First-principles data

* monoclinic HfO2, Si_Hf-Si_Hf pair, charge +1, spin 1/2, about C1 symmetry, nucleus: Hf with 7 O at 2.03 to 2.27 Å, 3.39 Å from the atom with the most spin: DD-PBE0 on HSE06 geometries net unpaired spin inside the atomic Voronoi polyhedron -0.001 electrons
* hafnium zirconium oxide HfZrO4 (Pc, monoclinic), C_O-C_O pair, polar orthorhombic phase, Hf and Zr in alternate (001) planes, charge +1, spin 1/2, on the O site with 2 Hf and 2 Zr at a mean 2.19 Å and the O site with 2 Hf and 2 Zr at a mean 2.19 Å, about C1 symmetry, nucleus: Hf with 6 O at 2.03 to 2.26 Å and 1 C at 2.43 Å, 2.43 Å from the atom with the most spin: r²SCAN on HSE06 geometries (remark: this charge is never the stable one) net unpaired spin inside the atomic Voronoi polyhedron 0.006 electrons